At the r2SCAN-D4//ωB97X-D3(BJ) level, the gas-phase dissociation InMe2(OPh) → InMe2 + OPh (remark: not checked against measurements) shows a bond dissociation energy at 0 K of 2.71 eV. According to r²SCAN, As on Si's site next to a vacancy of C in 4H-SiC (space group P63mc) (4H polytype, charge -1, on the C site with 4 Si at 1.89 Å and the Si site with 4 C at 1.89 to 1.90 Å) (remark: such values missed their lab check) has an initial-state contribution to the C 1s XPS binding-energy shift from the pristine crystal, averaged over 2 atoms 3.9 Å from the defect centre of -0.55 eV.